At the DFT (LDA) level, wurtzite magnesium monoxide(112̄0) surface (16.5 Å film) (remark: doubtful: it includes the strain energy of another functional's geometry) shows a surface energy of 1.73 J/m². Experiment gives MgO (Fm-3m) a surface energy of 1.2 J/m² (298 K).